{"compound": "MgZnCdO3", "space_group": "No. 8", "method": "PBE+D3", "atomic volume [Å3/atom]": 14}
{"compound": "BiSbSe3", "space_group": "R3m", "system": "sheet, 3 layers", "method": "PBEsol+D3(BJ)", "remark": "doubtful", "E_vac − E_VBM [eV]": 5.2}
{"compound": "TiSn3S8", "space_group": "No. 166", "method": "PET-OMat-S (machine-learned potential)", "elastic stiffness constant C44 [GPa]": 24.30}
{"compound": "rutile VO2(100) surface", "space_group": "No. 136", "system": "11.3 Å film", "method": "PBEsol", "γ_surf [J/m²]": 0.7}
{"compound": "ordered Sc0.75Al0.25N", "space_group": "No. 12", "method": "r2SCAN", "atomic volume [Å3/atom]": 11}
{"compound": "ordered TiSi0.5Ge0.5", "space_group": "No. 31", "method": "r2SCAN", "atomic volume [Å3/atom]": 15}
{"compound": "BaIn2Al2(010) surface", "space_group": "No. 44", "system": "7.1 Å film", "method": "PBEsol", "density of states within about 0.2 eV of the Fermi energy [states/eV per atom]": 0.654}
{"compound": "CoNiSi4", "space_group": "No. 166", "method": "PBE", "density of states within about 0.2 eV of the Fermi energy [states/eV per atom]": 0.188}
{"compound": "ordered Mg0.5Zn0.5SiO3", "space_group": "No. 146", "system": "Ag(Zn), 1 in 4", "method": "SevenNet-0+D3(BJ) (machine-learned potential)", "energy of substitution [eV]": 3.5}
{"compound": "Fe2CoCu(110) surface", "space_group": "No. 47", "system": "4.2 Å film", "method": "PBEsol", "workfunction [eV]": 4.8}
{"compound": "ordered Nb3Al0.5Ga0.5", "space_group": "No. 200", "method": "PBEsol", "density of states within about 0.4 eV of the Fermi energy [states/eV per atom]": 1.235}
{"compound": "geikielite (MgTiO3)", "experiment": "band gap 3.7 eV (298 K)", "method": "HSE03", "computed electronic band gap [eV]": 5.0}
{"compound": "ordered Mg0.5Zn0.5Sn0.5Si0.5O3", "space_group": "No. 146", "method": "MACE-MPA-0 (machine-learned potential)", "Voigt–Reuss–Hill shear modulus [GPa]": 48.37, "isotropic Young's modulus in the Voigt–Reuss–Hill (VRH) scheme [GPa]": 125.5, "elastic stiffness constant C11 [GPa]": 272.8, "elastic stiffness constant C12 [GPa]": 100.9, "elastic stiffness constant C13 [GPa]": 21.45, "elastic stiffness constant C33 [GPa]": 158.2}
{"compound": "HfN", "space_group": "No. 194", "method": "PBEsol", "density of states within about 0.4 eV of the Fermi energy [states/eV per atom]": 0.237}
{"compound": "MoSeTe", "space_group": "No. 164", "system": "ultrathin sheet, 3 layers", "method": "PBEsol", "computed electronic band gap [eV]": 0.5}
{"compound": "B1 AlN(110) surface", "system": "8.6 Å film", "experiment": "AlN (wurtzite, P63mc): electron affinity 1.9 eV (298 K)", "method": "HSEsol", "electron affinity χ [eV]": 3.2}